Simulation summary

The Ga vacancy at the Ga core of the 30° Shockley partial in GaAs (F-43m) (Burgers vector 1/6⟨112⟩, line along ⟨110⟩, glide plane (111), core structure: glide set, with its core atoms paired along the line, one defect per 16.0 Å of line) was studied in HSE06 on r2SCAN geometries (remark: the same calculation in r2SCAN missed its lab check in Si; includes the potential of a charged line, which depends on the cell), where its binding energy to the dislocation (positive if they attract, Fermi level 0.42 eV above the valence band) equals 2.22 eV and its binding energy to the dislocation (positive if they attract, Fermi level 1.27 eV above the valence band) equals 0.64 eV.
Within r2SCAN ΔSCF on r2SCAN+rVV10 geometries, a C atom (in C3H9Si; bonded to 3 H and Si; one of 3 alike) of the adsorbed product of the step SiMe3(NMe2) → SiMe3* + NMe2* on bare monoclinic HfO2(-111) (coverage 0.76 per nm²) (remark: not checked against measurements; the product may have lower forms) is found to have a core-level C 1s binding-energy shift (relative to C bonded to 3 H and Si in gaseous SiMe3(NMe2)) of -0.22 eV, an initial-state part of the C 1s shift (relative to C bonded to 3 H and Si in gaseous SiMe3(NMe2)) of 0.81 eV and a final-state (screening) part of the C 1s shift (relative to C bonded to 3 H and Si in gaseous SiMe3(NMe2)) of -1.03 eV.
Within ωB97X-D3(BJ), the gas-phase reaction Mo(cyclo[CH2CHCHCHCHCHCH])(CO)2 + SiH3OH → MoH(cyclo[CH2CHCHCHCHCHCH])(OSiH3)(CO)2 (second reactant: a molecular model of a lone silanol, in its smallest model; surface modeled: silica) is found to have a H-O distance (broken bond, in the product) of 3.51 Å, a H-O Mayer bond order (broken bond, in the product) of 0.00, a Mo-H distance (new bond in the product) of 1.69 Å, a Mo-H Mayer bond order (new bond in the product) of 0.80, a Mo-O distance (new bond in the product) of 2.08 Å and a Mo-O Mayer bond order (new bond in the product) of 0.71.
Within DD-PBE0, fluorine interstitial (F_i) in amorphous In-Zn oxide with In:Zn = 2:1 (site occupied as fluoride at defect charge -1, F shared by two In cations 2.15 and 2.29 Å away, electron chemical potential at the CBM, ½F₂ reference state) (remark: a learned potential made the glass; not checked against measurements; one site in one model) is found to have a formation energy (charge -1) of -3.50 eV.